Calculations on the gas-phase ligand exchange MoO2F2 + SiH2I2 → MoO2FI + SiH2FI with CCSD(T)//ωB97X-D3(BJ) (remark: not checked against measurements) yield a ΔH of reaction at 298 K of -66.3 kJ mol⁻¹.
Calculations on the gas-phase protolysis SiH(N(CH3)2)3 + PH3 → CH3N(CH3)Si(N(CH3)2)(PH2)N(CH3)CH3 + H2 with PW6B95-D3(BJ)//ωB97X-D3(BJ) yield a ΔH of reaction at 298 K of -11.8 kJ mol⁻¹.
With PBE0-D3(BJ)//ωB97X-D3(BJ), we obtain for the protonolysis reaction Ti(NH2)3Br(g) + NH3(g) → Ti(NH2)4(g) + HBr(g) (remark: the same calculation in ωB97M-V missed its lab check on transition metals' reaction enthalpies) a ΔH of reaction at 298 K of 106.9 kJ mol⁻¹.
With PW6B95-D3(BJ)//ωB97X-D3(BJ), we obtain for InCl3 + CH3CH(CH3)OH → In(CH3CH(CH3)O)Cl2 + HCl (protonolysis, gas phase) a ΔH of reaction at 298 K of 74.0 kJ mol⁻¹.
Calculations on the protonolysis reaction Zr(CH3O)Cl3(g) + CH3OH(g) → Zr(CH3O)2Cl2(g) + HCl(g) with r2SCAN-D4//ωB97X-D3(BJ) (remark: the same calculation in ωB97M-V missed its lab check on transition metals' reaction enthalpies) yield a ΔH of reaction at 298 K of 10.3 kJ mol⁻¹.
Calculations on the gas-phase protolysis SiH3N(CH3)2 + CH3SH → SiH2(N(CH3)2)(SCH3) + H2 with PW6B95-D3(BJ)//ωB97X-D3(BJ) yield a ΔH of reaction at 298 K of -58.9 kJ mol⁻¹.
With PBE0-D3(BJ)//ωB97X-D3(BJ), we obtain for the gas-phase protolysis Ta(CH3O)4(OH) + H2O → Ta(CH3O)3(OH)2 + CH3OH (remark: the same calculation in ωB97M-V missed its lab check on transition metals' reaction enthalpies) a ΔH of reaction at 298 K of 10.7 kJ mol⁻¹.
Calculations on the gas-phase ligand exchange Ta((CH3)3CN)(N(CH3)2)3 + SiH2I2 → Ta((CH3)3CN)(N(CH3)2)2I + SiH2IN(CH3)2 with PW6B95-D3(BJ)//ωB97X-D3(BJ) (remark: not checked against measurements) yield a ΔH of reaction at 298 K of -82.5 kJ mol⁻¹.